Computed values

Calculations on H3PO4 attack on a Ga(OH)F(H2O)-OGa(OH)2(H2O) cluster representing Ga2O3 with Ga–O bond rupture in aqueous medium (explicit solvation by 3 further H2O, 1 mol dm⁻³ etchant, mechanism in which the metal first coordinates the new ligand) with ωB97M-V/C-PCM//B3LYP-D4 (remark: this method missed its lab check; the change with temperature is unreliable; the metal has fewer neighbors than in many solids, so may react far more easily than its film; the metal may hold too few waters; ωB97M-V's barriers on metals are below measured ones; forms with a further bridge, which can be much lower, were left out) yield a log10 of the Eyring rate per bond in s⁻¹ (80 °C, 1 mol/L of etchant) of 4.5 and a log10 of the Eyring rate per bond in s⁻¹ (160 °C, 1 mol/L of etchant) of 6.0.
Calculations on the H2PO4⁻-assisted reaction Si(OH)3-OSiH3 + H2O (aq, Si-O cleavage, SiO2 cluster model) (associative attack at 1 molar etchant, with 3 more water molecules included explicitly) with LC-ωPBE-D3(BJ)/SMD//B3LYP-D4 (remark: this method missed its lab check; the change with temperature is unreliable) yield a log10 of the Eyring rate per bond in s⁻¹ (80 °C, 1 mol/L of etchant) of 3.5 and a log10 of the Eyring rate per bond in s⁻¹ (160 °C, 1 mol/L of etchant) of 3.3.
With PBE0-D3(BJ)/SMD//B3LYP-D4, we obtain for Si–Ge bond cleavage in SiH(OH)2-GeH3 (a cluster model of SiGe) by HF2⁻ in aqueous solution (associative attack at 1 molar etchant, with 3 more water molecules included explicitly) (remark: this method missed its lab check; the change with temperature is unreliable; ωB97M-V's barriers for Ge and SiGe are far above those from measured etch rates) a log10 of the Eyring rate per bond in s⁻¹ (80 °C, 1 mol/L of etchant) of 3.8.
With ωB97M-V/C-PCM//B3LYP-D4, we obtain for water-mediated B–F bond cleavage in aqueous [B(OH)F2–F]⁻ (3 further explicit waters, in pure water, dissociative path) (remark: this method missed its lab check; the change with temperature is unreliable; rough, as its top isn't a saddle) a log10 of the Eyring rate per bond in s⁻¹ (80 °C, in pure water) of -2.3 and a log10 of the Eyring rate per bond in s⁻¹ (160 °C, in pure water) of -0.7.
Calculations on the aqueous cleavage of the Ga-P bond of Ga(OH)2(H2O)-PH2 (a cluster model of GaP) by HF (4 further explicit waters, etchant at 1 mol/L, a path on which the metal first binds the new group) with r2SCAN-D4/SMD//B3LYP-D4 (remark: this method missed its lab check; the change with temperature is unreliable; the metal has fewer neighbors than in many solids, so may react far more easily than its film; the metal may hold too few waters; ωB97M-V's barriers on metals are below measured ones) yield a log10 of the Eyring rate per bond in s⁻¹ (80 °C, 1 mol/L of etchant) of 3.4.
With r2SCAN-D4/SMD//B3LYP-D4, we obtain for the solution-phase oxidation by HO2⁻ of the Ge–Si linkage in Ge(SiH3)F2–SiH3 (a cluster mimicking SiGe, with water as solvent) (3 additional explicit water molecules, 1 M etchant, stepwise oxidation) (remark: this method missed its lab check; the change with temperature is unreliable; ωB97M-V's barriers for Ge and SiGe are far above those from measured etch rates) a log10 of the Eyring rate per bond in s⁻¹ (80 °C, 1 mol/L of etchant) of 4.7.
With r2SCAN-D4/SMD//B3LYP-D4, we obtain for the aqueous cleavage of the Si-O bond of Si(CH3)3-OSi(OH)3 (a cluster model of a silylated oxide or low-k film) by HF with H3O⁺ (microsolvated by 3 additional H2O, c(preassociated etchant) = 1 mol/L, direct path without an adduct) (remark: this method missed its lab check; the change with temperature is unreliable) a log10 of the Eyring rate per bond in s⁻¹ (80 °C, 1 mol/L of preassociated etchant) of -2.9.
With ωB97M-V/C-PCM//B3LYP-D4, we obtain for In(OH)2(H2O)–OIn(OH)2(H2O) + H2O (aqueous In–O cleavage assisted by NH3, In2O3 cluster model) (microsolvated by 3 additional H2O, c(etchant) = 1 mol/L, bond hydrolysis) (remark: this method missed its lab check; the change with temperature is unreliable; the metal has fewer neighbors than in many solids, so may react far more easily than its film; the metal may hold too few waters; ωB97M-V's barriers on metals are below measured ones; forms with a further bridge, which can be much lower, were left out) a log10 of the Eyring rate per bond in s⁻¹ (80 °C, 1 mol/L of etchant) of 6.5.
With LC-ωPBE-D3(BJ)/SMD//B3LYP-D4, we obtain for rupture of the silicon–oxygen bond of the low-k organosilicate model compound Si(CH3)2(OH)-OSi(OH)3 by the OH⁻ anion in an aqueous medium (associative attack at 1 molar etchant, with 3 more water molecules included explicitly) (remark: this method missed its lab check; the change with temperature is unreliable) a log10 of the Eyring rate per bond in s⁻¹ (80 °C, 1 mol/L of etchant) of 0.4.
With PBE0-D3(BJ)/SMD//B3LYP-D4, we obtain for the solution-phase oxidation by ClO⁻ of the Si–Ge linkage in Si(GeH3)(OH)2–GeH3 (a cluster mimicking SiGe, with water as solvent) (3 additional explicit water molecules, 1 M etchant, stepwise oxidation) (remark: this method missed its lab check; the change with temperature is unreliable; ωB97M-V's barriers for Ge and SiGe are far above those from measured etch rates) a log10 of the Eyring rate per bond in s⁻¹ (80 °C, 1 mol/L of etchant) of 4.5.
With DLPNO-CCSD(T)/CBS//B3LYP-D4 plus ωB97M-V/SMD solvation, we obtain for the reaction in water of the HF2⁻ anion with the silicon nitride model compound Si(NH2)2(OH)-NH2 to break the Si–N bond (associative attack at 1 molar etchant, with 3 more water molecules included explicitly) (remark: this method missed its lab check; the change with temperature is unreliable; ωB97M-V's Si-N barriers are far below those from measured etch rates) a log10 of the Eyring rate per bond in s⁻¹ (80 °C, 1 mol/L of etchant) of 5.4.
Calculations on H2SO4-mediated Si–N bond cleavage in the Si(NH2)2(OH)-NHSiH3 cluster model of SiN_x in water (associative mechanism, 3 additional explicit waters, preformed etchant complex at 1 mol/L) with r2SCAN-D4/SMD//B3LYP-D4 (remark: this method missed its lab check; the change with temperature is unreliable; probably overstates the barrier, as another protonated group would leave first; ωB97M-V's Si-N barriers are far below those from measured etch rates) yield a log10 of the Eyring rate per bond in s⁻¹ (80 °C, 1 mol/L of preassociated etchant) of 6.7 and a log10 of the Eyring rate per bond in s⁻¹ (160 °C, 1 mol/L of preassociated etchant) of 7.8.
With LC-ωPBE-D3(BJ)/SMD//B3LYP-D4, we obtain for the reaction in water of the H2F3⁻ anion with the silicon nitride model compound Si(NH2)3-NHSiH3 to break the Si–N bond (associative attack at 1 molar etchant, with 3 more water molecules included explicitly) (remark: this method missed its lab check; the change with temperature is unreliable; probably overstates the barrier, as another protonated group would leave first; ωB97M-V's Si-N barriers are far below those from measured etch rates) a log10 of the Eyring rate per bond in s⁻¹ (80 °C, 1 mol/L of etchant) of 7.1.
With PBE0-D3(BJ)/SMD//B3LYP-D4, we obtain for Si–Ge bond cleavage in Si(SiH3)2(OH)-GeH3 (a cluster model of SiGe) by HF2⁻ in aqueous solution (associative attack at 1 molar etchant, with 3 more water molecules included explicitly) (remark: this method missed its lab check; the change with temperature is unreliable; rough, as its top isn't a saddle; ωB97M-V's barriers for Ge and SiGe are far above those from measured etch rates) a log10 of the Eyring rate per bond in s⁻¹ (80 °C, 1 mol/L of etchant) of 0.8.
Calculations on the aqueous oxidation of the Si-H bond of Si-H at a corner of a ten-atom cage cut from silicon and capped with H, as on a (111) face (a cluster model of silicon) by HO2⁻ (3 additional explicit water molecules, 1 M etchant, stepwise oxidation) with ωB97M-V/C-PCM//B3LYP-D4 (remark: this method missed its lab check; the change with temperature is unreliable; probably too high, as this functional overestimates saddles with a long O-O bond) yield a log10 of the Eyring rate per bond in s⁻¹ (80 °C, 1 mol/L of etchant) of -1.1.
With PBE0-D3(BJ)/SMD//B3LYP-D4, we obtain for the oxidation of the Si–Ge linkage in the SiGe model compound SiH2(OH)–GeH3 with AcOOH in H2O (3 additional explicit water molecules, 1 M etchant, stepwise oxidation) (remark: this method missed its lab check; the change with temperature is unreliable; ωB97M-V's barriers for Ge and SiGe are far above those from measured etch rates) a log10 of the Eyring rate per bond in s⁻¹ (80 °C, 1 mol/L of etchant) of 1.1.
Calculations on the aqueous cleavage of the Si-O bond of Si(OSiH3)(CH3)2-OSiH3 (a cluster model of a low-k organosilicate) by water (helped by H3PO4) (3 further explicit waters, etchant at 1 mol/L, direct path with no adduct) with PBE0-D3(BJ)/SMD//B3LYP-D4 (remark: this method missed its lab check; the change with temperature is unreliable) yield a log10 of the Eyring rate per bond in s⁻¹ (80 °C, 1 mol/L of etchant) of -3.9 and a log10 of the Eyring rate per bond in s⁻¹ (160 °C, 1 mol/L of etchant) of -2.7.
Calculations on Si–O bond scission in Si(OH)3-OSi(OH)3, a molecular model of SiO2, via acidic hydrolysis with H3O⁺ in water (no further explicit waters, etchant at 1 mol/L, associative path) with LC-ωPBE-D3(BJ)/SMD//B3LYP-D4 (remark: this method missed its lab check; the change with temperature is unreliable; with so few waters the separated reactants lie too high, so the etchant seems too reactive) yield a log10 of the Eyring rate per bond in s⁻¹ (80 °C, 1 mol/L of etchant) of -0.8 and a log10 of the Eyring rate per bond in s⁻¹ (160 °C, 1 mol/L of etchant) of 1.9.
Calculations on the aqueous cleavage of the Si-O bond of Si(CH2CH2CF3)(OH)2-OSiH3 (a cluster model of a low-k film or a silane's monolayer) by F⁻ (3 further explicit waters, etchant at 1 mol/L, associative path) with PBE0-D3(BJ)/SMD//B3LYP-D4 (remark: this method missed its lab check; the change with temperature is unreliable) yield a log10 of the Eyring rate per bond in s⁻¹ (80 °C, 1 mol/L of etchant) of 0.8.
Calculations on the aqueous cleavage of the Si-N bond of SiF2-NH in the ring SiF2NH(SiH2NH)2 (a cluster model of silicon nitride) by HF (3 further explicit waters, etchant at 1 mol/L, associative path) with PBE0-D3(BJ)/SMD//B3LYP-D4 (remark: this method missed its lab check; the change with temperature is unreliable; ωB97M-V's Si-N barriers are far below those from measured etch rates) yield a log10 of the Eyring rate per bond in s⁻¹ (80 °C, 1 mol/L of etchant) of 3.2.
With LC-ωPBE-D3(BJ)/SMD//B3LYP-D4, we obtain for the aqueous cleavage of the Ge-S bond of Ge(OH)3-SGeH3 (a cluster model of sulfur-passivated germanium) by acid hydrolysis with H3O⁺ (3 further explicit waters, etchant at 1 mol/L, associative path) (remark: this method missed its lab check; the change with temperature is unreliable; probably too high, as the hydronium must stay beside the bond) a log10 of the Eyring rate per bond in s⁻¹ (80 °C, 1 mol/L of etchant) of -4.5 and a log10 of the Eyring rate per bond in s⁻¹ (160 °C, 1 mol/L of etchant) of -3.3.
Calculations on the aqueous cleavage of the Si-H bond of Si(GeH3)F2-H (a cluster model of SiGe) by water (3 further explicit waters, in pure water, associative path) with DLPNO-CCSD(T)/CBS//B3LYP-D4 plus ωB97M-V/SMD solvation (remark: this method missed its lab check; the change with temperature is unreliable) yield a log10 of the Eyring rate per bond in s⁻¹ (80 °C, in pure water) of 0.3 and a log10 of the Eyring rate per bond in s⁻¹ (160 °C, in pure water) of 1.2.
Calculations on the breaking of the Si-O bond in a cluster model of SiO2, SiF3-OSiH3, by HF with H3O⁺ participation in the aqueous phase (associative mechanism, 3 additional explicit waters, preformed etchant complex at 1 mol/L) with ωB97M-V/C-PCM//B3LYP-D4 (remark: this method missed its lab check; the change with temperature is unreliable) yield a log10 of the Eyring rate per bond in s⁻¹ (80 °C, 1 mol/L of preassociated etchant) of 3.3.
With r2SCAN-D4/SMD//B3LYP-D4, we obtain for Ge–Si bond cleavage in GeH3-SiH3 (a cluster model of SiGe) by HF2⁻ in aqueous solution (3 additional explicit water molecules, 1 M etchant, direct pathway without adduct formation) (remark: this method missed its lab check; the change with temperature is unreliable; ωB97M-V's barriers for Ge and SiGe are far above those from measured etch rates) a log10 of the Eyring rate per bond in s⁻¹ (80 °C, 1 mol/L of etchant) of -11.9.